First-principles data

crystal  symmetry  system  theory  shortest Al-N distance (among the unstrained crystal's neighbours, at the highest stress) [Å]  longest Al-N distance (among the unstrained crystal's neighbours, at the highest stress) [Å]
AlN  P63mc  wurtzite structure, under a constant hydrostatic pressure of 4 GPa, in shear on (0001) along [1-100], other stresses relaxed, stress and strain counted from the hydrostatic state  r²SCAN  1.85  1.96